First-principles data

Formula  Space group  System  Method  Result
W  #229  ordered Cu-for-W substitution (1 per 16 W sites), uncharged W₁₅Cu ordered cell, symmetry Pm-3m, pulled along [100] under uniaxial stress  r2SCAN meta-GGA  strain energy at 13.8% tensile strain 227.9 meV atom⁻¹; strain energy at 15% tensile strain 254.8 meV atom⁻¹; strain energy at 16.2% tensile strain 282.4 meV atom⁻¹; strain energy at 17.5% tensile strain 308.9 meV atom⁻¹
molybdenum phosphide MoP  #187  structure type WC, shear plane (0001), shear direction [1-100], other σ_ij = 0  r2SCAN meta-GGA  strain energy at 19.2% shear strain 240.5 meV atom⁻¹; strain energy at 21% shear strain 272.8 meV atom⁻¹